Crystal; Symmetry; Case; Method; Remark; Result
Sc8C3Se3O; R-3m, #166; neutral scandium interstitial, 30-atom cell, from the pure elements; r²SCAN; -; formation energy 2.88 eV
Cs2ReFBr5(100) surface; I4mm, #107; 11.2 Å film; HSE06; not the ground state; theoretical band gap 2.56 eV
ZrW2O8; C2/c, #15; -; LDA; doubtful: it includes the strain energy of another functional's geometry; formation energy -2.85 eV/atom
AgCdHgAlS4; Ama2, #40; -; r2SCAN+D3(BJ); -; hole mass (harmonic mean over directions) 0.434 m_e
LiZr3; I4/mmm, #139; neutral vacant lithium site, 32-atom cell; PBEsol; -; density of states within about 0.4 eV of the Fermi level 1.058 states/eV per atom
MoO3-II; P21/m, #11; molybdenum-site platinum, 25% Pt; SCAN; -; "net spin moment of the cell 2 μB; largest spin moment on one atom 0.901 μB"
Sr3Pd4Bi2Sb2; P-3m1, #164; neutral vacant palladium site (8-fold site), 44-atom cell, from the pure elements; r²SCAN; doubtful: it includes the strain energy of another functional's geometry; formation energy 0.64 eV
rhombohedral V2O3; -; oxygen-site sulfur, 1 in 24; HISS; -; "net spin moment of the cell 32 μB; largest spin moment on one atom 1.679 μB"
Pd8Si2P; C2/m; (110) surface, 3.9 Å film; BLYP; -; work function 4.19 eV
Ta6W5Ru; Immm, #71; -; LDA; -; density of states within about 0.4 eV of the Fermi level 0.547 states/eV per atom
IrNi3CuAl5; P4mm; -; HSE06; doubtful: it includes the strain energy of another functional's geometry; formation energy -0.71 eV/atom
CoIn8(10-10) surface; P-62m, #189; 6.7 Å film; r²SCAN; doubtful; density of states within about 0.2 eV of the Fermi level 0.690 states/eV per atom
IrAl3; P63/mmc, #194; iridium-site gallium, 12.5% Ga; r²SCAN; doubtful; density of states within about 0.4 eV of the Fermi level 0.253 states/eV per atom
YAlCO; R-3m, #166; -; r2SCAN+D3(BJ)-ATM; -; mean electron effective mass 0.39 m_e
VMo2; Cmcm; neutral Mo-on-V antisite, 36-atom cell; r2SCAN+SOC; -; density of states within about 0.4 eV of the Fermi level 0.552 states/eV per atom
ScHf3Te8; C2/m, #12; nanosheet, 2 layers; r2SCAN-L; -; theoretical band gap 0.00 eV
Po2Bi2S; R-3m; sheet, 1 layer; r2SCAN+D3(BJ); -; mean electron effective mass 0.07 m_e
Ga3NAsSb(010) surface; Cm, #8; 3.8 Å film; r²SCAN; -; electron affinity 3.56 eV
CaIn5O8; F-43m; neutral O vacancy (next to 1 Ca and 3 In), 56-atom cell; LDA; -; density of states within about 0.4 eV of the Fermi level 0.100 states/eV per atom
Pt2Si3; P63/mmc; Rh substituting for Pt, 25% Rh; HISS; -; density of states within about 0.4 eV of the Fermi level 0.206 states/eV per atom
MgSeO3; Pnma; (100) surface, 11.8 Å film; PBEsol; -; ionization energy 6.73 eV
Hf2InB2; Cmmm; (110) surface, 6.1 Å film; PBEsol; -; surface energy 2.49 J/m2
RbAgI2; I-4m2; (100) surface, 9.0 Å film; r²SCAN; -; ionization energy 5.52 eV
MgCdTe2; P1, #1; cadmium-site mercury (site 1 of 2), 1 in 8; AM05; doubtful: it includes the strain energy of another functional's geometry; substitution energy 0.51 eV
anti-NiAs-type NbN; -; niobium-site lutetium, 1 in 18; r²SCAN; -; density of states within about 0.4 eV of the Fermi level 0.258 states/eV per atom
MgLa7; Fm-3m, #225; neutral vacant magnesium site, 32-atom cell, Mg-rich; rMS-RPBEl; doubtful: it includes the strain energy of another functional's geometry; formation energy 1.82 eV
Hf2NbCN2(110) surface; I4mm, #107; 11.2 Å film; r²SCAN; -; "mean distance to the nearest neighbour 2.192 Å; distance between the film's outermost nuclei 9.234 Å; shortest distance between two atoms 2.105 Å"
Rb4GaI5; I4, #79; -; r²SCAN; -; hole mass (harmonic mean over directions) 1.961 m_e
Ag2Cu3Al8(110) surface; Cmmm, #65; 6.8 Å film; PBEsol; -; surface energy 1.15 J/m2
Sr3Zn2Sn4; -; (110) surface slab, about 9 Å thick (on the ordered crystal's own axes), with Pb for the outermost Sn; HSE06; -; work function 3.23 eV
NbCrTe5(010) surface; P21/m, #11; 9.6 Å film; PBEsol; -; surface energy 0.75 J/m2
Cs2In2As2O; C2/m, #12; -; LDA; -; hole mass (harmonic mean over directions) 0.555 m_e